| crystal | system | method | mean length of its V-N bonds to the surface (before the kick) [Å] | Bader charge of the kicked V (before the kick) [e] | mean Bader charge of the N bonded to it (before the kick) [e] |
|---|---|---|---|---|---|
| bare VN(100) | recoil ejection of V from the surface, kick along the outward normal to the V atom, which has 5 V-N bonds to the surface and lies 0.33 Å below the highest atom, 0.67 nm² cell at 0 K | r2SCAN | 2.03 | 1.62 | -1.59 |